* Rh2CrSe4 (P-1): PBEsol+DMFT highest long-lived on-site d-electron moment in the paramagnetic (PM) phase 3.717 μB, max. instantaneous d moment 3.890 μB